Computed values

At the rev-vdW-DF2 level, CH$_3$C(CH$_2$)CH$_3$ on Ru(10$\bar{1}$5) shows a shortest C-Ru distance (adsorbate C, surface Ru) of 2.16 Å and a length of the longest C-C bond within the adsorbed species of 1.51 Å.